Simulation summary

LDA run on ordered VS0.25Se1.75 (space group No. 156), same cell size and shape as Nb4SSe7 finished: density of electronic states g(E) within roughly 0.4 eV on either side of the Fermi level = 0.662 states/eV per atom, spin polarisation near the Fermi level = -15.21 %, maximum local spin moment = 0.685 μ_B
LDA run on W3ReTe8 (space group No. 187), at 1.5 GPa (remark: doubtful) finished: density of electronic states g(E) within roughly 0.4 eV on either side of the Fermi level = 0.295 states/eV per atom